First-principles data

DFT (PBEsol) run on SrPb in No. 63 finished: longest center-to-vertex distance in the Sr coordination polyhedron = 3.998 Å